Simulation summary

a-InGaZnO4 (cooling rate 270 K/ps), O atom (bonded to 4 Zn; 2.85 Å from the defect) at an O vacancy (charge 0; the missing O was bonded to 2 In and 2 Zn; nearest metals Zn at 1.7 Å, In at 1.9 Å, In at 2.1 Å, Zn at 2.6 Å and Zn at 3.2 Å); DFT (r2SCAN) (remark: not checked against measurements; a learned potential made the glass; with the core hole its sign may differ); O 1s binding energy shift in the initial-state approximation, relative to the O mean in the pristine film 0.12 eV; defect-induced initial-state shift in the O 1s binding energy of the same atom 0.19 eV